DFT results

Within LDA, trigonal Ti2Ir3Ru3 intermetallic (space group P-3m1) is found to have a formation energy per atom of -0.45 eV/atom. Na2CaMnP2O8 (space group P-3m1) was studied in PBEsol+DMFT, where its maximum long-time d-shell magnetic moment in the paramagnetic phase equals 4.844 μB and its instantaneous d-shell moment (maximum over sites) equals 4.859 μB.